Calculated properties

HSE06 hybrid DFT gives Mg₁₂S₁₀TeSe (space group C2, #5) an alloy formation enthalpy from the C222 parent compounds Mg₆S₅Se and Mg₆S₅Te of 1.018 meV atom⁻¹.